First-principles data

Compound, Functional, Remark, Reaction enthalpy at 298 K [kJ/mol]
gas-phase reaction CH2CHNH2 → C2H2 + NH3, r2SCAN+rVV10//PBE0-D3(BJ), not checked against measurements, 158.5